Computed values

According to PBEsol, the (11-20) face of trigonal PtIrBaO₆ (P312, No. 149) (7.9 Å film) has an ionization energy of 5.7 eV.
According to PBEsol, the (100) face of orthorhombic Al₃GaInP₅ (Imm2, No. 44) (7.8 Å film) has an ionization energy of 5.5 eV.
According to LDA, the (100) face of monoclinic Hg₂As₃Br (C2/c, No. 15) (8.0 Å film) has an ionization energy of 5.5 eV.
According to N12-SX, the (11-20) face of rhombohedral Bi₂CdK₄ (R-3m, No. 166) (9.1 Å film) has an ionization energy of 3.0 eV.
According to HSE06, an ultrathin sheet of SnAt₂ has an ionization energy of 6.0 eV.
According to PBEsol, the (110) face of tetragonal SnPb₄S₅ (I4/m, No. 87) (6.6 Å film) has an ionization energy of 4.2 eV.
According to PBEsol, the (11-20) face of trigonal Au₂TlKTe₂ (P-3m1, No. 164) (11.6 Å film) has an ionization energy of 4.5 eV.
At the HISS level, the (11-20) face of rhombohedral Al₂In₂BAs₅ (R3m, No. 160) (8.0 Å film) shows an ionization energy of 5.7 eV.
At the PBEsol level, the (001) face of orthorhombic PdRb₂N₂O₄Cl₂ (Cmce, No. 64) (11.6 Å film) shows an ionization energy of 6.0 eV.
According to HISS, a (11-20) thin film of V₃PO₇ (about 8 Å thick (on the ordered crystal's own axes)) (remark: doubtful: the k-points may have missed a band edge, or a crossing of bands) has an ionization energy of 6.4 eV.
At the rVV10 level, an ultrathin sheet of rhombohedral TiZr₃S₈ (R-3m, No. 166) (2 layers) shows an ionization energy of 6.4 eV.
According to HISS+SOC, the (110) face of monoclinic Na₄RbI₅ (C2/m, No. 12) (8.8 Å film) has an ionization energy of 6.6 eV.
According to LDA, the (100) face of orthorhombic Rb₄CsBr₅ (Immm, No. 71) (9.8 Å film) has an ionization energy of 5.6 eV.
At the r2SCAN level, the (110) face of orthorhombic dicopper oxide (Cmcm, No. 63) (13.1 Å film) shows an ionization energy of 5.5 eV. Experiment gives Cu2O (Pn-3m) an ionisation energy of 5.15 eV (photoemission threshold).
According to HSE06, the (110) face of monoclinic Zn₂Cs₂STe₂ (C2/m, No. 12) (8.2 Å film) has an ionization energy of 4.3 eV.
At the HSE06 level, a neutral vacancy on the selenium sublattice (next to 3 Bi and 2 Sb) in a sheet of Bi₂Sb₂S₃Se₃ (30-atom cell) shows an ionization energy of 5.3 eV.